DFT results

formula, space group, theory, remark, result
vanadium selenide (V2Se3), #2, r²SCAN, -, elastic constant C44 41.1 GPa; elastic constant C55 35.7 GPa; elastic constant C66 40.1 GPa; elastic constant C14 -0.4 GPa; elastic constant C15 5.7 GPa; elastic constant C16 1.0 GPa
Y2TaRu3, Cmmm, r²SCAN, -, elastic constant C44 56.4 GPa; elastic constant C55 59.0 GPa; elastic constant C66 105 GPa
C16H28Cl2N4PdS2, P-1, r2SCAN+rVV10, -, elastic constant C11 22.9 GPa; elastic constant C12 8.5 GPa; elastic constant C13 4.3 GPa; elastic constant C22 16.3 GPa; elastic constant C23 7.0 GPa; elastic constant C33 29.0 GPa
RhAgIn2, P4/mmm, r²SCAN, elastically unstable, elastic constant C11 114 GPa; elastic constant C12 116 GPa; elastic constant C13 96.3 GPa; elastic constant C33 108 GPa; elastic constant C44 39.7 GPa; elastic constant C66 42.2 GPa
Sr-Cu-Ga compound SrCuGa6, #123, r²SCAN, -, elastic constant C11 102 GPa; elastic constant C12 49.0 GPa; elastic constant C13 44.6 GPa; elastic constant C33 138 GPa; elastic constant C44 38.1 GPa; elastic constant C66 30.7 GPa
TiPd8Cu2, C2/m, r²SCAN, -, elastic constant C46 5.2 GPa
K2Mn(SO4)2·2H2O, #2, r2SCAN+U, -, elastic constant C44 13.7 GPa; elastic constant C55 23.7 GPa; elastic constant C66 13.0 GPa; elastic constant C14 6.0 GPa; elastic constant C15 -0.4 GPa; elastic constant C16 -5.6 GPa
Ca-Y-Zn compound CaYZn4, #71, r²SCAN, -, elastic constant C11 131 GPa; elastic constant C12 40.5 GPa; elastic constant C13 42.0 GPa; elastic constant C22 71.0 GPa; elastic constant C23 38.3 GPa; elastic constant C33 127 GPa
Ta-Mo-Au compound Ta2MoAu, #123, r²SCAN, -, elastic constant C11 322 GPa; elastic constant C12 186 GPa; elastic constant C13 181 GPa; elastic constant C33 272 GPa; elastic constant C44 81.2 GPa; elastic constant C66 80.9 GPa
BaScZn4, P6/mmm, r²SCAN, -, elastic constant C11 123 GPa; elastic constant C12 41.6 GPa; elastic constant C13 14.0 GPa; elastic constant C33 106 GPa; elastic constant C44 8.1 GPa
La-Y-Sc compound La2Y5Sc2, #2, r²SCAN, -, elastic constant C45 -7.9 GPa; elastic constant C46 5.7 GPa; elastic constant C56 -1.9 GPa
hafnium carbide (Hf6C5), #12, r²SCAN, -, elastic constant C46 9.7 GPa